RPBE predicts that an ordered alloy with Zn on 1 of 16 Si sites in Si in Fd-3m (neutral Si15Zn cell of symmetry F-43m, in tension along [111], other stresses relaxed) (remark: not checked against measurements; earlier instabilities weren't tested) has an ideal tensile strength (first peak of the true stress) of 16.4 GPa, an engineering tensile strain at the peak stress of 18.6 % and a change in the ideal tensile strength from the pure host's of -10.6 %.
r²SCAN predicts that aluminum nitride in No. 186 (B4 structure, tensile axis ∥ [2-1-10], uniaxial stress state) (remark: this method missed its lab check) has an ideal tensile strength (first peak of the true stress) of 37.0 GPa and a ratio of the ideal strength to the Young's modulus of 0.105.